At the PBEsol+D3 level, beta-Sn3N4 (P63/m) (remark: doubtful: it includes the strain energy of another functional's geometry) shows an E$_{form}$ of 0.16 eV/atom.